DFT results

crystal	space group	system	functional	total energy per atom referenced to zero strain [meV per atom]	average in-plane stress (σxx + σyy)/2 (tensile > 0) [GPa]
rhombohedral In₂Al₅As₅Sb₂	R3m	-1% biaxial strain in the (0001) plane	PET-OMat-S (machine-learned potential)	1.979	-1.206